First-principles data

compound; space group; method; K0 [GPa]
triclinic C7H7NO6Sr; P-1, no. 2; r2SCAN+rVV10; 32